Computed values

An ordered monolayer of the phosphonic acid C11H23O3P (R-PO(OH)2 → RPO3H* + ½ H2, R = undec-10-enyl) on pristine (111) facet of Al (2-molecule cell, 4.15 molecules/nm²) was studied in BEEF-vdW on rev-vdW-DF2 geometries (remark: this kind of calculation missed its lab check; such changes were mostly too negative; a thicker slab binds a little more weakly), where its work function shift relative to the uncoated surface equals -1.38 eV.
An ordered monolayer of the carboxylic acid C13H23F3O2 (R-COOH → RCOO* + H*, R = 12,12,12-trifluorododecyl, H* on a surface anion) on clean (101) facet of anatase-phase TiO2 (3-molecule cell, 3.88 molecules/nm²) was studied in rev-vdW-DF2 (remark: this kind of calculation missed its lab check; such changes were mostly too negative; protons moved, so the layer isn't quite the equation's product), where its ΔΦ (vacuum level shift, no band bending) equals -0.29 eV.
Within rev-vdW-DF2, an ordered monolayer of the phosphonic acid C6H7O3P (R-PO(OH)2 → RPO3* + H2, R = phenyl) on pristine (111) facet of Pt (1-molecule cell, 3.75 molecules/nm²) (remark: this kind of calculation missed its lab check; such changes were mostly too negative) is found to have a work function shift relative to the uncoated surface of -1.71 eV.
An ordered monolayer of C6H6O (R-OH → RO* + H*, R = phenyl, H* on a surface anion) on pristine AlN(10-10) (2-molecule cell, 4.32 molecules/nm²) was studied in r²SCAN+rVV10 on rev-vdW-DF2 geometries (remark: this kind of calculation missed its lab check; such changes were mostly too negative), where its ΔΦ (vacuum level shift, no band bending) equals -0.37 eV.
Within rev-vdW-DF2, an ordered monolayer of the phosphonic acid C4H11O3P (R-PO(OH)2 → RPO3H* + ½ H2, R = butyl) on pristine (111) facet of Rh (2-molecule cell, 4.6 molecules/nm²) (remark: this kind of calculation missed its lab check; such changes were mostly too negative) is found to have a work function shift relative to the uncoated surface of -1.56 eV.
Within optB88-vdW on rev-vdW-DF2 geometries, an ordered monolayer of the carboxylic acid C13H26O2 (R-COOH → RCOO* + ½ H2, R = dodecyl) on pristine (111) facet of Ir (1-molecule cell, 3.93 molecules/nm²) (remark: this kind of calculation missed its lab check; such changes were mostly too negative; noisy by about 0.05 eV) is found to have a work function shift relative to the uncoated surface of -1.92 eV.
An ordered monolayer of the phosphonic acid C11H23O3P (R-PO(OH)2 → RPO3H* + ½ H2, R = undec-10-enyl) on pristine TiN(100) (2-molecule cell, 4.48 molecules/nm²) was studied in BEEF-vdW on rev-vdW-DF2 geometries (remark: this kind of calculation missed its lab check; such changes were mostly too negative), where its work function shift relative to the uncoated surface equals 0.83 eV.